First-principles data

Within HSE06, Rb<sub>2</sub>PtS (Cmcm, #63) is found to have a volume of 30 Å³ per atom.
TlMoO<sub>3</sub>(IO<sub>3</sub>) (Pna2<sub>1</sub>, #33) was studied in r2SCAN, where its volume equals 16 Å³ per atom.
K<sub>2</sub>MgRuH<sub>6</sub> (Fm-3m, #225) was studied in rev-vdW-DF2, where its volume equals 11 Å³ per atom.
Within r2SCAN+rVV10, CaHgBr<sub>4</sub> (C2/m, #12) is found to have a volume of 31 Å³ per atom.
ZrTeI (Pmmn, #59) was studied in vdW-DF3-opt2, where its volume equals 31 Å³ per atom.
KC<sub>3</sub> (P-3m1, #164) was studied in r2SCAN, where its volume equals 19 Å³ per atom.
Within r2SCAN+rVV10, RaCdBiP (P4/nmm) is found to have a volume of 31 Å³ per atom.
Pa<sub>3</sub>Ir (Cmcm, #63) was studied in r2SCAN, where its volume equals 23 Å³ per atom.
Within r2SCAN+rVV10, HfZrSe3S3 (Pm) is found to have a volume of 22 Å³ per atom.
AlRhO<sub>3</sub> (P6<sub>3</sub>/mmc, #194) was studied in r2SCAN, where its volume equals 10 Å³ per atom.
Within r2SCAN+U, CaNiO<sub>2</sub> (R-3m, #166) is found to have a volume of 11 Å³ per atom.
CuScTe<sub>2</sub> (P2/m, #10) was studied in HSE06+D3, where its volume equals 24 Å³ per atom.
Cd<sub>4</sub>Al<sub>6</sub>O<sub>12</sub>Te (I-43m, #217) was studied in r2SCAN, where its volume equals 16 Å³ per atom.
Zr<sub>2</sub>SnH (I4/mcm, #140) was studied in r2SCAN, where its volume equals 18 Å³ per atom.
Within r2SCAN, Pb<sub>3</sub>TiO<sub>6</sub> (Cm, #8) is found to have a volume of 15 Å³ per atom.
LiLaS<sub>2</sub> (P3m1, #156) was studied in r2SCAN+rVV10, where its volume equals 25 Å³ per atom.